First-principles data

When CaTiF6 (Fm-3m) is calculated with r2SCAN, the formation enthalpy is -3.91 eV/atom.